Simulation summary

r2SCAN+rVV10 run on adsorbed SiH3(NiPr2) on the distorted bare c-TaN(100) surface, undissociated, 0.65 molecules/nm² (remark: the thin slab distorts; the surface is metastable, as it has a lower form; at best metastable, as a reacted form is lower in r2SCAN+rVV10) finished: shortest bond length between an H atom of the adsorbate and an Ta atom of the surface = 1.99 Å, shortest bond length between an Si atom of the adsorbate and an N atom of the surface = 1.75 Å, maximum change in Si–H bond length upon adsorption = 0.166 Å, maximum change in C–N bond length upon adsorption = 0.023 Å, maximum change in Si–N bond length upon adsorption = 0.022 Å